{"compound": "TlPb6S7", "space_group": "R-3", "method": "GGA-PBEsol", "density [g/cm^3]": 7.79, "electronic density of states at the Fermi level N(EF) [per eV per atom]": 0.29}
{"compound": "CsCu4SeS2", "space_group": "P4/mmm, #123", "method": "GGA-PBEsol", "smallest principal value of the phonon-limited resistivity tensor at room temperature [uOhm cm]": 48.33, "ρ_max/ρ_min over crystal directions": 6.45, "square-wire resistivity ρ (w = 8 nm, T = 300 K) [uOhm cm]": 74.2}
{"compound": "Cs2S2 (dicesium disulfide)", "space_group": "Pbam, #55", "method": "r2SCAN+rVV10", "compression modulus [GPa]": 18}
{"compound": "Mg2Pt2Sn", "space_group": "P-3m1, #164", "method": "r2SCAN, for the best-conducting or the mean polarisation", "remark": "above a zero of ε1 at 3.74 eV that is too damped to count", "lowest plasmon energy for the most conductive or the average polarisation [eV]": 15.71}
{"compound": "Li4CeSi2", "space_group": "R-3m, #166", "method": "HSE", "calculated bandgap [eV]": 0.2}
{"compound": "LiCa2RhH6", "space_group": "Fm-3m", "method": "r²SCAN", "V/N [Å³/atom]": 10}
{"compound": "BaYAgS3", "space_group": "C2/m, #12", "method": "an independent-particle absorption spectrum (r2SCAN, shifted to HSE06's gap)", "high-frequency dielectric constant ε∞ in the independent-particle approximation": 5.77, "independent-particle birefringence Δn in the long-wavelength limit": 0.023, "zero-frequency IPA refractive index n(0)": 2.40, "difference in optical absorption threshold between polarizations [eV]": 0.94, "calculated blueshift of the optical absorption onset from the electronic band gap [eV]": 0.77}
{"compound": "CdSnSiO5", "space_group": "C2/c", "method": "HSE", "total magnetic moment per atom [μB/atom]": 0.0}
{"compound": "BaRu2Ge2", "space_group": "Fddd, #70", "method": "r²SCAN", "density [g/cm^3]": 7.46, "decomposition energy (negative if stable) [meV/atom]": -125, "E_coh per atom [eV/atom]": 5.02, "electronic density of states at the Fermi level N(EF) [per eV per atom]": 0.27}
{"compound": "MgRhAl", "space_group": "P4/nmm, #129", "method": "r2SCAN+rVV10", "formation energy from the elements [eV/atom]": -0.7}
{"compound": "LaAgCdP2", "space_group": "P3m1, #156", "method": "r²SCAN", "formation energy from the elements [eV/atom]": -0.8}
{"compound": "CsLaMo2O8", "space_group": "P4/nnc, #126", "method": "r²SCAN", "density [g/cm^3]": 4.74, "decomposition energy (negative if stable) [meV/atom]": -26, "E_coh per atom [eV/atom]": 5.86}
{"compound": "RbSeO2F", "space_group": "Pc", "method": "r²SCAN", "formation energy from the elements [eV/atom]": -1.6}
{"compound": "CsPt3Pb4", "space_group": "R-3m", "method": "r2SCAN, from the Fermi surface", "average plasma frequency ωp [eV]": 2.74}
{"compound": "LaInI4", "space_group": "C2/m, #12", "method": "HSE", "calculated bandgap [eV]": 2.0}
{"compound": "KVW3O12", "space_group": "P1", "method": "r²SCAN", "total magnetic moment per atom [μB/atom]": 0.0}